Simulation summary

r2SCAN meta-GGA predicts that MgHf3Mn2 [P4/mmm, #123] has a Fermi-level DOS including spin-orbit effects of 0.30 per eV per atom and a cohesion energy calculated with SO coupling of 4.35 eV per atom.
r2SCAN+rVV10 gives Au3Bi4 [C2/m, #12] a worst-axis ρ_0λ of 15.6 ×10⁻¹⁶ Ω m².
r2SCAN meta-GGA gives La2ScIn [P21/m] a main component V_zz of the EFG tensor at Sc of 2.89 ×10²¹ V/m², a η of the EFG at Sc of 0.43, an unsigned quadrupole coupling constant (QCC) of Sc of 15.4 MHz, a highest nuclear quadrupole resonance frequency of scandium of 3.24 MHz, a main component V_zz of the EFG tensor at In of -4.64 ×10²¹ V/m² and a η of the EFG at In of 0.49.
r2SCAN meta-GGA predicts that Sr2InTiS5 [Cmc2_1, #36] has an average QTAIM charge of Sr of 1.56 e, an average QTAIM charge of In of 1.32 e, an average QTAIM charge of Ti of 1.70 e and an average QTAIM charge of S of -1.23 e.
r2SCAN+rVV10 gives Zr2I5Cl [Amm2, #38] a density-of-states mass of conduction electrons of 1.3 m₀, an effective conduction band density of states (300 K) of 3.7e+19 per cm³, an energy separation to the next conduction band of 0.38 eV, a hole mass of 0.40 m₀, an effective hole mass for density of states calculations of 2.6 m₀ and an effective density of states in the valence band at 300 K of 1.1e+20 per cm³.
r2SCAN+rVV10 shifted to the HSE06 gap gives SrCa8Sb6 [R-3, #148] a refractive index for 589 nm light polarised normal to the c axis of 3.24 and a refractive index along the c axis at 589 nm of 3.38.
r2SCAN+U predicts that Ce6WO12 [R-3, #148] has an orbital-resolved DOS at E_F for Ce 5d (eV⁻¹ per Ce atom) of 0.019, an orbital-resolved DOS at E_F for Ce 4f (eV⁻¹ per Ce atom) of 2.93, an orbital-resolved DOS at E_F for W 5d (eV⁻¹ per W atom) of 0.16 and an orbital-resolved DOS at E_F for O 2p (eV⁻¹ per O atom) of 0.031.
r2SCAN meta-GGA predicts that Mg8Cu [I4/mmm, #139] has an orbital-resolved DOS at E_F for Cu 3d (eV⁻¹ per Cu atom) of 0.068.